{"formula": "YO2", "sg": "Amm2", "xc": "hybrid DFT (HSE06)", "highest zone-centre vibration of the computed cell [cm⁻¹]": 911.3}